First-principles data

Tersoff (force field) gives GeSi2 (Imma, No. 74) (pressure: 1.5 GPa) (remark: without LO-TO splitting) a highest phonon wavenumber at q = 0 (without LO–TO splitting) of 543 cm⁻¹.

GGA-PBE gives CaCdSn2 (P4/mmm, No. 123) (+2.4% (001) biaxial strain, out-of-plane dimension fixed) (remark: without LO-TO splitting) a highest phonon wavenumber at q = 0 (without LO–TO splitting) of 175 cm⁻¹.

r²SCAN predicts that CsSn2AsBr2 (P-6m2, No. 187) (remark: without LO-TO splitting) has a highest phonon wavenumber at q = 0 (without LO–TO splitting) of 157 cm⁻¹.

GGA-PBE predicts that YPdCd (F-43m, No. 216) (remark: without LO-TO splitting) has a highest phonon wavenumber at q = 0 (without LO–TO splitting) of 142 cm⁻¹.

MEAM (force field) predicts that hcp Y (P63/mmc) (remark: without LO-TO splitting) has a highest phonon wavenumber at q = 0 (without LO–TO splitting) of 139 cm⁻¹.

PET-OMat-S+D3(BJ) (machine-learned potential) gives TaNbP2O10 (Pm, No. 6) (remark: without LO-TO splitting) a highest phonon wavenumber at q = 0 (without LO–TO splitting) of 1054 cm⁻¹.

GGA-PBEsol gives cristobalite-type boron phosphate (+2.25% (001) biaxial strain, out-of-plane dimension fixed) (remark: without LO-TO splitting) a highest phonon wavenumber at q = 0 (without LO–TO splitting) of 1105 cm⁻¹.

AM05 predicts that PZT 50/50 (Pb2ZrTiO6) (P4/mmm, No. 123) (remark: without LO-TO splitting) has a highest phonon wavenumber at q = 0 (without LO–TO splitting) of 735 cm⁻¹.